DFT results

| Formula | Space group | Case | Functional | MLIP hydrogen interstitial migration energy for three-dimensional diffusion [eV] |
|---|---|---|---|---|
| Sc3Al5O12 | Ia-3d | ion: H, by: interstitial, directions: 3 | a learned potential (on structures that it relaxed and DFT didn't) | 0.743 |